Computed values

When the (110) surface of Mg2PdBi (P4/mmm) (9.3 Å film) is calculated with DFT (r2SCAN) (remark: doubtful), the electronic density of states near the Fermi level (within about 0.2 eV) is 0.481 states/eV per atom.
We ran hybrid DFT (HSE06) on a (100) film of Co3PtPd2 (about 11 Å thick (on the ordered crystal's own axes)) and found that its electronic density of states near the Fermi level (within about 0.2 eV) is 0.371 states/eV per atom, its spin polarization P close to the Fermi level is -34.73 % and its max. atomic spin moment m_s is 2.328 μB.
We ran r2SCAN+SOC on the (001) face of Sc2W2C3 (C2/m, monoclinic) (5.2 Å thick layer) and found that its electronic density of states near the Fermi level (within about 0.2 eV) is 0.556 states/eV per atom.
When the (11-20) face of Ta2AlC (R3m, rhombohedral) (6.1 Å thick layer) is calculated with DFT (PBEsol), the electronic density of states near the Fermi level (within about 0.2 eV) is 0.618 states/eV per atom.
We ran r2SCAN+SOC on the (010) face of InAlPSb (P21/m, monoclinic) (9.9 Å thick layer) and found that its electronic density of states near the Fermi level (within about 0.2 eV) is 0.296 states/eV per atom.
We ran r2SCAN+SOC on the (10-11) face of Pt4Ag (R-3m, rhombohedral) (9.5 Å thick layer) and found that its electronic density of states near the Fermi level (within about 0.2 eV) is 1.212 states/eV per atom.
When the (110) face of ScV4Ru5 (P4/mmm, tetragonal) (8.5 Å thick layer) is calculated with HISS, the electronic density of states near the Fermi level (within about 0.2 eV) is 0.453 states/eV per atom.
We ran DFT-LDA on a sheet of MnAsSe4 (C2/m) (1 layer) and found that its electronic density of states near the Fermi level (within about 0.2 eV) is 0.385 states/eV per atom, its spin polarization P close to the Fermi level is 15.26 % and its max. atomic spin moment m_s is 2.626 μB.
We ran DFT-LDA on the (100) face of Ca2Ni2Ge (C2/c, monoclinic) (8.9 Å thick layer) (remark: doubtful) and found that its electronic density of states near the Fermi level (within about 0.2 eV) is 0.624 states/eV per atom.
We ran BLYP on the (110) face of HfPdCu (I4mm, tetragonal) (9.5 Å thick layer) and found that its electronic density of states near the Fermi level (within about 0.2 eV) is 0.514 states/eV per atom.
We ran DFT (PBEsol) on the (111) surface of YbIn3 (Pm-3m) (13.2 Å film) and found that its electronic density of states near the Fermi level (within about 0.2 eV) is 1.176 states/eV per atom.
When the (110) face of Ba4PtAg2 (C2/m, monoclinic) (13.5 Å thick layer) is calculated with DFT (PBEsol), the electronic density of states near the Fermi level (within about 0.2 eV) is 0.651 states/eV per atom.
When the (11-20) face of Ca2LaZn2Ga2 (R-3m, rhombohedral) (8.8 Å thick layer) is calculated with DFT (PBEsol), the electronic density of states near the Fermi level (within about 0.2 eV) is 0.781 states/eV per atom.
When the (10-10) surface of Sc2ZrAl6 (P6/mmm) (19.9 Å film) is calculated with DFT (PBEsol), the electronic density of states near the Fermi level (within about 0.2 eV) is 0.441 states/eV per atom.
When the (110) face of ZrAgAl (I4mm, tetragonal) (10.7 Å thick layer) is calculated with DFT (PBEsol), the electronic density of states near the Fermi level (within about 0.2 eV) is 0.643 states/eV per atom.
When a thin (110)-oriented layer of Hf3RuZn2 (≈9-Å-thick layer) is calculated with DFT (PBEsol), the electronic density of states near the Fermi level (within about 0.2 eV) is 0.735 states/eV per atom.
When the (11-20) face of SrCoGe2 (R-3m, rhombohedral) (6.0 Å thick layer) is calculated with DFT (r2SCAN) (remark: doubtful: the cell isn't fully relaxed), the electronic density of states near the Fermi level (within about 0.2 eV) is 0.308 states/eV per atom, the spin polarization P close to the Fermi level is 10.44 % and the max. atomic spin moment m_s is 1.803 μB.
We ran optPBE-vdW on the (10-10) surface of Co2Ni2Cu (P-3m1) (6.4 Å film) and found that its electronic density of states near the Fermi level (within about 0.2 eV) is 1.194 states/eV per atom, its spin polarization P close to the Fermi level is -72.39 % and its max. atomic spin moment m_s is 1.880 μB.
When the (100) face of Ba2SnBi2 (P4/mbm, tetragonal) (8.4 Å thick layer) is calculated with DFT (r2SCAN) (remark: doubtful), the electronic density of states near the Fermi level (within about 0.2 eV) is 0.668 states/eV per atom.
We ran DFT (r2SCAN) on BaNbRhAs2 (I-4m2, tetragonal) and found that its electronic density of states near the Fermi level (within about 0.2 eV) is 0.735 states/eV per atom.
We ran DFT-LDA on the (110) surface of MnN (I4/m) (15.8 Å film) and found that its electronic density of states near the Fermi level (within about 0.2 eV) is 0.730 states/eV per atom.
We ran vdW-DF3-opt1 on V3Ru (Cmcm, orthorhombic) and found that its electronic density of states near the Fermi level (within about 0.2 eV) is 0.574 states/eV per atom.
When the (10-10) surface of Sc4Pd2AuGa (R-3m) (4.0 Å film) is calculated with r2SCAN+SOC, the electronic density of states near the Fermi level (within about 0.2 eV) is 0.915 states/eV per atom.
When the (10-11) face of Ir2Cu3 (R-3m, rhombohedral) (4.6 Å thick layer) is calculated with DFT-LDA, the electronic density of states near the Fermi level (within about 0.2 eV) is 1.067 states/eV per atom.